Compound  Space group  System  expt.  Theory  Result
AgAl₃  Pmmm  -  -  DFT-LDA  lowest zone-centre optic mode frequency (negative when imaginary) 95.67 cm-1
2H-Ag  -  strained +6.75% in shear between [0001] and [112̄0]  -  DFT (PBEsol)  lowest zone-centre optic mode frequency (negative when imaginary) 62.14 cm-1
Ga₆As₅Sb  P3m1  -  -  r2SCAN meta-GGA  lowest zone-centre optic mode frequency (negative when imaginary) 35.81 cm-1; average κL at 300 K 24.06 W/(m K); basal-plane (⊥ c) lattice thermal conductivity at T = 300 K 28.08 W/(m K); average lattice thermal conductivity of the isotopically pure crystal at 300 K 24.58 W/(m K)
NaBO₂  Cc  -  NaBO2 (R-3c): refractive index = 1.461 (at 589 nm, least principal value)  DFT (PBEsol)  lowest zone-centre optic mode frequency (negative when imaginary) 58.42 cm-1; ε∞ (isotropic average) 2.218; static refractive index n(0) averaged over directions 1.489
MgTe  P42/mnm  -  -  DFT (PBEsol)  lowest zone-centre optic mode frequency (negative when imaginary) 12.30 cm-1; average κL at 300 K 3.193 W/(m K); basal-plane (⊥ c) lattice thermal conductivity at T = 300 K 2.933 W/(m K); phonon thermal conductivity along the c-axis at 300 K 3.713 W/(m K); average lattice thermal conductivity of the isotopically pure crystal at 300 K 3.248 W/(m K)
CaLaCu  Cmcm  -  -  DFT (PBEsol)  lowest zone-centre optic mode frequency (negative when imaginary) 56.38 cm-1
LaPdZn₂Si  I4mm  -  -  DFT (PBEsol)  lowest zone-centre optic mode frequency (negative when imaginary) 87.32 cm-1; phonon-induced electrical resistivity parallel to the basal plane at 300 K 16.71 micro-ohm cm; ρc (phonon-limited, 300 K) 19.71 micro-ohm cm; EPC constant λ 0.384; electron mean free path λ (300 K) 7.565 nm
Fe₂Ni₃  I4/mmm  -  -  EAM (force field)  lowest zone-centre optic mode frequency (negative when imaginary) 123.9 cm-1
Ga3SiCN3  Pm  -  -  r2SCAN meta-GGA  lowest zone-centre optic mode frequency (negative when imaginary) 147.8 cm-1; ε∞ (isotropic average) 5.616; static refractive index n(0) averaged over directions 2.370
PtSn2S5Se  P3m1  -  -  rVV10  lowest zone-centre optic mode frequency (negative when imaginary) 24.44 cm-1
chalcopyrite ZnSnAs₂  -  uniaxial strain ∥ [001]: -0.8%  -  vdW-DF2  lowest zone-centre optic mode frequency (negative when imaginary) 54.00 cm-1
ThTlInF6  P-6  +3% biaxial strain in the (0001) plane  -  PET-OMat-S (machine-learned potential)  lowest zone-centre optic mode frequency (negative when imaginary) -35.57 cm-1